[rev-vdW-DF2] orthorhombic Nb2CSi [Pmmn, orthorhombic] (remark: doubtful: it includes the strain energy of another functional's geometry): formation enthalpy = -0.38 eV atom⁻¹
[LDA] hexagonal AuGaSeTe [P-6m2, hexagonal] (remark: doubtful: it includes the strain energy of another functional's geometry): formation enthalpy = 0.01 eV atom⁻¹
[r²SCAN] CdSb [Pbca] (remark: doubtful: it includes the strain energy of another functional's geometry): formation enthalpy = -0.10 eV atom⁻¹; vs experiment: formation enthalpy = -14.4 kJ/mol (298 K)
[GGA-PBE] hexagonal Sc2Co2N3Cl3 [P-6m2, hexagonal] (remark: not the ground state): formation enthalpy = -0.57 eV atom⁻¹
[RPBE] cubic Ni4TiPbO8 [F-43m, cubic] (remark: not the ground state; doubtful: it includes the strain energy of another functional's geometry): formation enthalpy = -1.06 eV atom⁻¹
[PET-MAD-S 1.6 (machine-learned potential)] MoPb2 [P6222]: formation enthalpy = 0.73 eV atom⁻¹
[r²SCAN] cubic RbAgF3 [Pm-3m, cubic], initial structure: I4/mcm: formation enthalpy = -2.07 eV atom⁻¹
[optB88-vdW] rhombohedral YSc2In2N5 [R3m, rhombohedral] (remark: doubtful: it includes the strain energy of another functional's geometry): formation enthalpy = -1.17 eV atom⁻¹